First-principles data

monoclinic Ga2O3, S_{O}-Be_{Ga} complex, charge state -1, occupying a 4-coordinated Ga site and a 3-coordinated O site, Cs point symmetry | RPBE at r2SCAN's lattice | average Be–O bond length over 3 bonds to the defect Be: 1.632 Å